H/Si(111) at 1 ML on top Si sites with 7.8 H atoms per nm² swapped for Cl, one impact of a neutral 50 eV Ar atom, normal incidence, impact parameter 1.72 Å to Cl (2.1 Å above the top) and 1.72 Å to Si (at the top), slab at 0 K by r2SCAN molecular dynamics (remark: one trajectory, not a mean) → minimum projectile–Cl separation during the impact 1.92 angstrom, minimum projectile–Si separation during the impact 1.49 angstrom, peak recoil kinetic energy of any single Si atom in the slab 14.45 eV, peak recoil kinetic energy of any single Cl atom in the slab 4.52 eV